DFT results

Lu$_{3}$PtAl$_{3}$Ge$_{2}$ in P-62m by r²SCAN+rVV10 => redness a* less yellowness b* 1.1
ThAl$_{4}$Si$_{2}$ in Cmmm by DFT-r2SCAN => redness a* less yellowness b* -0.3